First-principles data

At the PBEsol on HSE06 geometries level, a Zr substitutional on Hf complexed with a Mg substitutional on Hf (ZrHf–MgHf) in monoclinic HfO$_{2}$ (charge -1, spin 1/2, about C1 symmetry, nucleus: Hf with 7 O at 2.04 to 2.23 Å, 2.23 Å from the atom with the most spin) (remark: this charge is never the stable one) shows a N↑ − N↓ in the atom's Voronoi cell of -0.010 electrons. At the hybrid DFT (HSE06) level, a Hg substitutional on Mg (HgMg) in B1 MgO (charge +2, spin 1, about Oh symmetry, nucleus: Hg with 6 O at 2.15 to 2.16 Å, part of the defect and with the most spin) shows a N↑ − N↓ in the atom's Voronoi cell of 0.392 electrons, a PAW-sphere s spin population of the atom of -0.048 electrons, a spin-up minus spin-down p occupation in the atom's PAW sphere of -0.050 electrons and a d-projected spin magnetization within the atom's PAW sphere of 0.458 electrons. According to hybrid DFT (HSE06), La on Hf's site in HfSiO4 (I41/amd) (charge +1, spin 1, about C1 symmetry, nucleus: Hf with 8 O at 2.04 to 2.29 Å, 2.08 Å from the atom with the most spin, mean of 2 alike) (remark: the defect's images may have set the spin's place) has a N↑ − N↓ in the atom's Voronoi cell of -0.013 electrons, a spin-up minus spin-down p occupation in the atom's PAW sphere of -0.001 electrons and a d-projected spin magnetization within the atom's PAW sphere of -0.013 electrons. According to PBEsol on HSE06 geometries, Fe in an interstitial position (Fe$_\text{i}$) in zincblende GaAs (charge +1, spin 3/2, about C3v symmetry, nucleus: Ga with 4 As at 2.41 to 2.53 Å and 1 Fe at 2.56 Å, 2.56 Å from the atom with the most spin, mean of 3 alike) has a N↑ − N↓ in the atom's Voronoi cell of 0.000 electrons. According to DD-PBE0 on HSE06 geometries, H in an interstitial position complexed with the vacancy (H$_\text{i}$–V$_\text{Ge}$) in diamond-cubic Ge (Fd-3m, No. 227) (at the measured lattice, charge -2, spin 1/2, about Cs symmetry, nucleus: Ge with 4 Ge at 2.46 to 2.54 Å, 2.54 Å from the atom with the most spin, mean of 2 alike) (remark: probably depends on the cell's size; sensitive to the k-mesh) has a N↑ − N↓ in the atom's Voronoi cell of 0.058 electrons. At the r2SCAN on HSE06 geometries level, a N monovacancy complexed with a Hf substitutional on Si (VN–HfSi) in β-Si$_{3}$N$_{4}$ (charge 0, spin 1/2, on the N site with 3 Si at a mean 1.73 Å, about Cs symmetry, nucleus: Si with 3 N at 1.75 Å, 2.76 Å from the atom with the most spin) shows a N↑ − N↓ in the atom's Voronoi cell of 0.203 electrons. At the DD-PBE0 on HSE06 geometries level, a Zr substitutional on Si complexed with a F substitutional on O (ZrSi–FO) in alpha-quartz SiO$_{2}$ (P3$_{2}$21, No. 154) (charge 0, spin 1/2, about C1 symmetry, nucleus: Si with 4 O at 1.61 to 1.62 Å, 4.83 Å from the atom with the most spin) (remark: this charge is never the stable one) shows a N↑ − N↓ in the atom's Voronoi cell of 0.008 electrons. According to DD-PBE0 on HSE06 geometries, Cr in an interstitial position complexed with a substitutional Zn dopant (Cr$_\text{i}$–Zn$_\text{Si}$) in c-Si (charge +1, spin 3/2, about C3v symmetry, nucleus: Cr with 1 Zn at 2.45 Å and 9 Si at 2.57 to 2.87 Å, part of the defect and with the most spin) (remark: may be spin-contaminated) has a N↑ − N↓ in the atom's Voronoi cell of 3.191 electrons. According to PBEsol on HSE06 geometries, a Cu substitutional on Ga (CuGa) in zincblende GaP (F-43m, No. 216) (charge 0, spin 1, about C3v symmetry, nucleus: P with 1 Cu at 2.27 Å and 3 Ga at 2.34 Å, 2.27 Å from the atom with the most spin) (remark: sensitive to the k-mesh) has a N↑ − N↓ in the atom's Voronoi cell of 0.045 electrons. According to PBEsol on HSE06 geometries, a Cd substitutional on Al (CdAl) in sapphire (Al$_{2}$O$_{3}$) (charge +1, spin 1, about C3 symmetry, nucleus: Cd with 6 O at 2.04 to 2.15 Å, part of the defect, 2.15 Å from the atom with the most spin) has a N↑ − N↓ in the atom's Voronoi cell of 0.245 electrons. At the PBEsol on HSE06 geometries level, a vanadium substitutional on Si complexed with a S substitutional on C in 4H-SiC (4H polytype, charge +1, spin 1, on the quasi-cubic site of C and the quasi-cubic site of Si, about C3v symmetry, nucleus: Si with 4 C at 1.84 to 1.90 Å, 3.16 Å from the atom with the most spin, mean of 6 alike) shows a N↑ − N↓ in the atom's Voronoi cell of 0.009 electrons. According to hybrid DFT (HSE06), Cd on Ga's site next to Mn on Ga's site in wurtzite GaN (P63mc) (charge +1, spin 1, about Cs symmetry, nucleus: Mn with 4 N at 1.74 to 1.83 Å, part of the defect and with the most spin) has a N↑ − N↓ in the atom's Voronoi cell of 2.210 electrons, a PAW-sphere s spin population of the atom of 0.016 electrons, a spin-up minus spin-down p occupation in the atom's PAW sphere of -0.006 electrons and a d-projected spin magnetization within the atom's PAW sphere of 2.172 electrons. At the r2SCAN on HSE06 geometries level, a Pd substitutional on Al (PdAl) in 2H-AlN (charge -2, spin 1/2, about Cs symmetry, nucleus: Pd with 4 N at 2.15 to 2.31 Å, part of the defect and with the most spin) shows a N↑ − N↓ in the atom's Voronoi cell of 0.662 electrons. At the r2SCAN on HSE06 geometries level, a Mg substitutional on B complexed with a Mg substitutional on B (MgB–MgB) in BN (F-43m, No. 216) (charge -1, spin 1/2, about C2v symmetry, nucleus: N with 2 B at 1.46 Å and 2 Mg at 1.86 Å, with the most spin) shows a N↑ − N↓ in the atom's Voronoi cell of 0.469 electrons. At the DD-PBE0 on HSE06 geometries level, N on O's site next to N on O's site in HfZrO4 (Pc) (polar orthorhombic phase, Hf and Zr in alternate (001) planes, charge +3, spin 1/2, on the O site with 2 Hf and 1 Zr at a mean 2.11 Å and the O site with 2 Hf and 2 Zr at a mean 2.19 Å, about C1 symmetry, nucleus: Hf with 6 O at 1.96 to 2.35 Å and 2 N at 2.21 to 2.70 Å, 2.7 Å from the atom with the most spin) shows a N↑ − N↓ in the atom's Voronoi cell of 0.031 electrons. According to r2SCAN on HSE06 geometries, a vanadium substitutional on Ti in anatase TiO$_{2}$ (I4$_{1}$/amd, No. 141) (charge +2, spin 1/2, about C1 symmetry, nucleus: V with 6 O at 1.69 to 2.09 Å, part of the defect, 2.09 Å from the atom with the most spin) (remark: a lower, rearranged state exists) has a N↑ − N↓ in the atom's Voronoi cell of -0.028 electrons. According to DD-PBE0 on HSE06 geometries, Pt on C's site in C (Fd-3m) (charge -1, spin 3/2, about Td symmetry, nucleus: Pt with 4 C at 1.88 Å, part of the defect and with the most spin) has a N↑ − N↓ in the atom's Voronoi cell of 0.889 electrons. At the PBEsol on HSE06 geometries level, a Si substitutional on Zr complexed with a Ge substitutional on Zr (SiZr–GeZr) in monoclinic ZrO$_{2}$ (charge +1, spin 1/2, about C1 symmetry, nucleus: Si with 4 O at 1.64 to 1.68 Å, part of the defect, 2.84 Å from the atom with the most spin) shows a N↑ − N↓ in the atom's Voronoi cell of -0.002 electrons. According to DD-PBE0 on HSE06 geometries, a Si substitutional on Y (SiY) in bixbyite Y$_{2}$O$_{3}$ (charge 0, spin 1/2, on the Y site with 6 O at a mean 2.28 Å, about C1 symmetry, nucleus: Y with 6 O at 2.22 to 2.75 Å, 3.9 Å from the atom with the most spin) (remark: this charge is never the stable one) has a N↑ − N↓ in the atom's Voronoi cell of 0.216 electrons. According to r2SCAN on HSE06 geometries, a F substitutional on O complexed with an Al substitutional on Si (FO–AlSi) in zircon-type ZrSiO$_{4}$ (charge -1, spin 1/2, about Cs symmetry, nucleus: Si with 4 O at 1.61 to 1.63 Å, 3.67 Å from the atom with the most spin, mean of 2 alike) has a N↑ − N↓ in the atom's Voronoi cell of 0.006 electrons. According to hybrid DFT (HSE06), an Au substitutional on Sn (AuSn) in rutile SnO$_{2}$ (P4$_{2}$/mnm, No. 136) (charge 0, spin 1/2, about C2h symmetry, nucleus: Sn with 6 O at 2.01 to 2.07 Å, 3.22 Å from the atom with the most spin, mean of 2 alike) has a N↑ − N↓ in the atom's Voronoi cell of 0.001 electrons, a PAW-sphere s spin population of the atom of -0.003 electrons, a spin-up minus spin-down p occupation in the atom's PAW sphere of 0.002 electrons and a d-projected spin magnetization within the atom's PAW sphere of 0.001 electrons. According to DD-PBE0 on HSE06 geometries, a Cd substitutional on Si (CdSi) in zincblende Si$_{0.5}$Ge$_{0.5}$ (an ordered alloy, charge 0, spin 1, about C3v symmetry, nucleus: Si with 4 Ge at 2.37 to 2.41 Å, 4.79 Å from the atom with the most spin, mean of 3 alike) (remark: the ground state is unsure; probably depends on the cell's size) has a N↑ − N↓ in the atom's Voronoi cell of 0.015 electrons.